* HfZrO4 (P21), interstitial F, an ordered alloy: r²SCAN (remark: the guest may have taken a host atom's site) Q_Bader(F), q = +3 -0.81 e, Q_Bader(F), q = +2 -0.81 e, Q_Bader(F), q = +1 -0.81 e
* triclinic ordered GeSe0.75S0.25 (No. 2), fluorine dopant on a sulfur site, ordered alloy: r2SCAN+rVV10 Q_Bader(F), q = +1 -0.77 e, Q_Bader(F), q = -1 -0.79 e
* interstitial F in a stack of orthorhombic Hf0.5Zr0.5O2 between TiN(111) electrodes with 5.6 more O per nm², 1.6 Å inside the electrode from interface 1, 6.3×10¹³ per cm²: HSE06 (remark: one site in one model; the defect moves or rebonds away from this site; run without spin) Bader charge of the F atom -0.89 e
* interstitial F in a TiN(001)/a-HfO2/TiN(001) stack with an excess of 5.2 O per nm², interface 1, 2.3 Å on the electrode side, density per area 8.6×10¹³ cm⁻²: LAK (remark: one site in one model; the defect moves or rebonds away from this site; only metastable here) Bader charge of the F atom -0.88 e
* ferroelectric LiNbO3 (R3c), F on O's site: r²SCAN Q_Bader(F), q = +1 -0.81 e
* cristobalite-like germanium(IV) selenide (No. 122), fluorine interstitial: r2SCAN+rVV10 Q_Bader(F), q = +1 -0.75 e, Q_Bader(F), q = -1 -0.79 e
* cubic magnesium monoxide (MgO) (No. 225), fluorine interstitial: r²SCAN Q_Bader(F), q = -1 -0.94 e
* orthorhombic GeAsSe (No. 52), fluorine interstitial: r2SCAN+rVV10 Q_Bader(F), q = +1 -0.70 e, Q_Bader(F), q = -1 -0.79 e
* YAl3N4 (Cm), F on N's site, an ordered alloy, on the 2a site with 4 Al neighbours at a mean 2.02 Å: r²SCAN (remark: this charge state isn't settled) Q_Bader(F), q = +2 -0.96 e, Q_Bader(F), q = 0 -1.03 e
* cubic aluminium antimonide (AlSb) (No. 216), fluorine interstitial: r2SCAN+rVV10 Q_Bader(F), q = +1 -0.91 e, Q_Bader(F), q = -1 -1.00 e
* zinc-blende aluminum monophosphide (No. 216), fluorine interstitial: r²SCAN Q_Bader(F), q = +1 -0.87 e, Q_Bader(F), q = -1 -0.98 e
* ferroelectric orthorhombic hafnium(IV) oxide, fluorine dopant on an oxygen site, substitutional site 4a, first coordination shell 3 × Hf and 1 × O, average site-to-neighbour distance 2.21 Å: r²SCAN Q_Bader(F), q = +1 -0.82 e, Q_Bader(F), q = -1 -0.82 e